Simulation summary

- Sr3Te2S [I4/mmm, No. 139], vacant strontium site, Wyckoff position 2a (0, 0, 0): r2SCAN+rVV10 with HSE06 band edges unpaired electrons (charge -1) 1, unpaired electrons (charge -2) 0.00
- Y3CuSiS7 [P6_3, No. 173], zirconium dopant on an yttrium site: r2SCAN with HSE06 band edges (remark: further charges may be stable) emission width at 300 K (hole capture at charge 0) 0.32 eV
- Li-Sr-Bi compound LiSrBi [Pnma, No. 62], (101) surface plane, top layer Li, then Bi, from the bulk band edges: HSE06 electron affinity 2.60 eV
- rubidium manganese chloride Rb3Mn2Cl7 [I4/mmm, No. 139], (101) surface plane, top layer a half-occupied layer of Rb, then Cl, Rb and Cl: r2SCAN+U+rVV10 outer atoms move out from slab middle (Rb) -0.33 Å
- rhodium silicide Rh4Si5 [P2_1/m, No. 11], dilute limit of P doping: r2SCAN (remark: it replaces Si; with a chemical potential of -0.1 eV for the replaced atom) heat of solution from its element -0.06 eV
- TmRhSn [P-62m], (11-20) surface, ending in 2 Sn over 3 Rh: r2SCAN work function 4.19 eV
- Ag2CdSiTeSe3 [Cm, No. 8], vacant tellurium site: HSE06 transition level above valence band (+2/0) 0.25 eV, transition level below conduction band (+2/0) 0.96 eV, transition level above valence band (0/-1) 1.08 eV, transition level below conduction band (0/-1) 0.13 eV, transition level above valence band (-1/-2) 1.17 eV, transition level below conduction band (-1/-2) 0.04 eV
- hexagonal tungsten silicide [P6_222, No. 180], (10-11) surface plane, top layer a half-occupied layer of Si, then Si, from the bulk band edges: HSE06 electron affinity 3.90 eV
- titanium aluminium carbide 312 MAX phase, (10-12) surface plane, top layer a half-occupied layer of Al2C2, then Ti: r2SCAN outer atoms move out from slab middle (Al) -0.36 Å, outer atoms move out from slab middle (C) -0.25 Å
- mercury cadmium selenide HgCd3Se4 [P-43m, No. 215], (110) surface plane, top layer HgCdSe2, then Cd2Se2, from the bulk band edges: HSE06 ionization energy 6.20 eV
- arsenic(III) selenide [C2/m, No. 12]: r2SCAN+rVV10 with HSE06 band edges p type limit above valence band -0.17 eV, n type limit below conduction band 0.29 eV
- zinc(II) oxide, As(i) migration, wurtzite, q=+3: RPA+ on r2SCAN's orbitals (remark: In r2SCAN a form with the displaced host atom further from the guest, or the host further rearranged, lies up to 0.4 eV below the lowest compact form; this method missed its lab check) migration barrier (within the (0 0 1) plane) 0.97 eV
- SrCa(CO3)2 [Pmc2_1, No. 26], (100) surface plane, top layer O, then SrCO and, on the other side, top layer O, then CaCO: r2SCAN mean surface energy 0.80 J/m², filled surface states above valence top 0.86 eV, mean tensile surface stress averaged over directions 1.6 N/m
- marcasite-type ruthenium ditelluride [Pnnm, No. 58], (010) surface plane, top layer Te, then Ru, from the bulk band edges: HSE06 electron affinity 3.72 eV
- double perovskite Sr2ScSbO6 [P2_1/c, No. 14], antisite strontium on the scandium sublattice, in the growth environment that most promotes this defect: r2SCAN with HSE06 band edges (remark: further charges may be stable) formation energy with Fermi level at valence band top (charge +1) 2.67 eV, formation energy with Fermi level at valence band top (charge 0) 2.29 eV, formation energy with Fermi level at valence band top (charge -1) 3.52 eV
- lanthanum aluminum oxide, N(i) migration, rhombohedral, q=-1: RPA+ on HSE06's orbitals (remark: this method missed its lab check) migration barrier (in all three dimensions) 1.24 eV
- magnesium niobium oxide Mg3Nb2O8 [Cmce, No. 64], antisite niobium on the magnesium sublattice, Wyckoff position 4a (0, 0, 0): DD-RSH-CAM transition level above valence band (+3/+2) 2.98 eV, transition level below conduction band (+3/+2) 4.97 eV, transition level above valence band (+2/+1) 4.34 eV, transition level below conduction band (+2/+1) 3.61 eV, transition level above valence band (+1/0) 5.78 eV, transition level below conduction band (+1/0) 2.17 eV
- calcium cobalt oxide Ca5CoO6 [C2/m, No. 12], (111) surface plane, top layer Ca2O2, then CaCoO2: r2SCAN+U moment within spheres of topmost atoms (Co) 2.50 μB
- orthorhombic palladium disulfide [Pbca, No. 61], (001) surface plane, top layer S, then Pd: r2SCAN+rVV10 tensile surface stress averaged over directions 0.4 N/m
- Sc-Pd-Cu-Ga compound Sc4Pd2CuGa [R-3m, No. 166], (11-20) surface plane, top layer Sc4Pd2CuGa, then Sc4Pd2CuGa: r2SCAN tensile surface stress averaged over directions 1.7 N/m
- perchloronaphthalene [P2_1/c, No. 14], selenium dopant on a chlorine site, reduced coordinates (0.47, 0.5, 0.16), position 4e: r2SCAN+rVV10 with HSE06 band edges zero phonon line (hole capture at charge -1) 1.76 eV, relaxation energy (hole capture at charge -1) 0.07 eV, emission peak if radiative (hole capture at charge -1) 1.70 eV, emission width at 300 K (hole capture at charge -1) 0.14 eV
- calcium manganese chromium oxide Ca2MnCrO6 [P-1, No. 2], one chromium and one manganese atom with their lattice sites swapped, charge: 0: r2SCAN+U energy to exchange two nearby atoms -0.01 eV
- copper zinc gallium sulfide CuZn2GaS4 [I-42m, No. 121], fluorine dopant on a sulfur site: r2SCAN with HSE06 band edges transition level above valence band (+1/-1) 1.72 eV, transition level below conduction band (+1/-1) 0.91 eV
- GaSe [R3m]: r2SCAN+rVV10 layer thickness between outermost nuclei 4.75 Å, layer strain when freed 0.0 %, layer spacing in the crystal 8.03 Å, shortest contact between layers 3.94 Å